Simulation summary

Crystal	Symmetry	System	Theory	Calculated direct band gap [eV]	experimental value
Sn4S2TeSe	Pm	-	HSE06	1.107	-
cubic BaTiO3	-	-	rSCAN	2.403	band gap 3.41 eV (thermal gap from high-temperature equilibrium conductivity (above 600 C), conductivity minimum vs PO2)
wurtzite AlN	P63mc	-2% biaxial strain in the (0001) plane	GLLB-SC	6.700	unstrained AlN (wurtzite, P63mc): band gap 6.1 eV (0 K)
ordered SnS1.5Se0.5	No. 156	[11-20], [1-100] shear strain component = +0.75%	revPBE+D3(BJ)	1.093	-